Computed values

USn in R-3m, rhombohedral, uniaxial strain ε = +2.4% along [0001]; PBEsol+SOC; density of electronic states g(E) within roughly 0.2 eV on either side of the Fermi level 2.356 states/eV per atom; largest local magnetic moment (spin contribution) 1.667 μ_B; magnitude of the largest atomic orbital magnetic moment 0.790 μ_B
Ti6In2N in P-3m1; LDA (remark: doubtful: it includes the strain energy of another functional's geometry); formation energy from the elements -0.7 eV atom⁻¹
Fe3Co3Pt2 in Fmmm; EAM (force field); polycrystalline shear modulus in the Voigt-Reuss-Hill approximation 44.19 GPa; VRH Young's modulus 122.5 GPa; Poisson's ratio νH in the Hill approximation 0.386; longitudinal wave speed cL in a polycrystal 4.294 km/s; aggregate shear-wave velocity VS 1.854 km/s; Debye temperature derived from elastic moduli 273.5 K
FeCoPtNi in P2/m, monoclinic, under biaxial strain of +2% in the (100) plane, other dimensions fixed; PBEsol; density of electronic states g(E) within roughly 0.2 eV on either side of the Fermi level 0.890 states/eV per atom; mean Fermi speed 3.221 10⁵ m/s; spin polarization near the Fermi level -57.16 %; largest local magnetic moment (spin contribution) 2.902 μ_B; ⟨σ∥⟩ (tension positive) 9.870 GPa